Simulation summary

Task: estimate the HSE06+BSE result for NaInHfF₆ (P312, trigonal) (+3% biaxial strain in the (10-10) plane, other dimensions held).
Answer: ground-state direct-exciton binding energy 1.344 eV, optical gap (lowest bright exciton) 4.406 eV and refractive index n at 589 nm with electron-hole interaction 1.722

Task: estimate the PBEsol result for NbAg₂ (P6/mmm, hexagonal) (+1.12% shear strain between [0001] and [1-100]).
Answer: density of states N(E) averaged over approximately EF ± 0.2 eV 0.315 states/eV per atom, mean Fermi velocity ⟨vF⟩ 5.043 10⁵ m/s, strain-induced change in total energy 0.268 meV per atom and shear stress τ 0.462 GPa

Task: estimate the PET-MAD-S 1.6 (machine-learned potential) result for InAlB₂P₄ (P3m1, trigonal) (-3% biaxial strain in the (0001) plane).
Answer: strain-induced change in total energy 16.40 meV per atom and average in-plane normal stress (+ tensile, − compressive) -5.166 GPa

Q: What does LDA give for La₃SnO₂ (I4/mmm, tetragonal)?
A: The density of states N(E) averaged over approximately EF ± 0.2 eV is 0.410 states/eV per atom.